HSE06 on r2SCAN+rVV10 geometries predicts that a t-HfO2 (110) slab in vacuum (P42/nmc, 6 cation layers) (indices for (a, b, c) = (3.6, 3.6, 5.2) Å, 1 H2O(ads) per 26 Å² on each side) (remark: not checked against measurements) has an energy of the crystal that it was cut from relative to the bulk monoclinic (P21/c) phase of 154.7 meV per cation.